First-principles data

PBEsol gives Sc$_{3}$Co$_{2}$Ge$_{3}$ [Cmcm] (+2% biaxial strain parallel to (001), zero out-of-plane strain) a density of states N(E) averaged over approximately E$_{F}$ ± 0.4 eV of 0.696 states/eV per atom, a strain energy E$_{s}$ of 10.97 meV/atom and a ⟨σ$_{∥}$⟩ (tension positive) of 5.354 GPa.
PBEsol predicts that Be$_{2}$Mn [P6$_{3}$/mmc] (biaxially strained by -0.8% in the (0001) plane) has a density of states N(E) averaged over approximately E$_{F}$ ± 0.4 eV of 0.620 states/eV per atom, a strain energy E$_{s}$ of 1.737 meV/atom and a ⟨σ$_{∥}$⟩ (tension positive) of -3.966 GPa.
PBEsol predicts that MnFeIn4O8 [F-43m] (+2% biaxial strain in the (001) plane, other dimensions held) (remark: not the ground state; doubtful) has a density of states N(E) averaged over approximately E$_{F}$ ± 0.4 eV of 0.235 states/eV per atom and a spin polarisation in the vicinity of the Fermi level of -90.09 %.
PBEsol gives TiTaNbC$_{3}$ [P$\bar{3}$m1] (ordered, space group P$\bar{3}$m1, 0% unlike pairs) a density of states N(E) averaged over approximately E$_{F}$ ± 0.4 eV of 0.333 states/eV per atom.
PBE gives CuGaCr4S8 [F-43m] (+2% uniaxial strain along [111]) (remark: doubtful) a density of states N(E) averaged over approximately E$_{F}$ ± 0.4 eV of 0.109 states/eV per atom, a spin polarisation in the vicinity of the Fermi level of 42.04 % and a uniaxial stress σ (positive in tension) of 2.428 GPa.
PBE gives Mn$_{2}$HgTe$_{3}$ [I$\bar{4}$m2] (spin-paired calculation) a density of states N(E) averaged over approximately E$_{F}$ ± 0.4 eV of 1.241 states/eV per atom.
MS2 gives ZrWSn$_{2}$Se$_{4}$S$_{4}$ [C2/m] (remark: doubtful: the average over energy may be far from the value at the Fermi level itself, and can even change the other way) a density of states N(E) averaged over approximately E$_{F}$ ± 0.4 eV of 0.425 states/eV per atom.
LDA predicts that Zr2SeTe3 [Pm] (on the lattice of Mo2SeTe3) has a density of states N(E) averaged over approximately E$_{F}$ ± 0.4 eV of 0.464 states/eV per atom.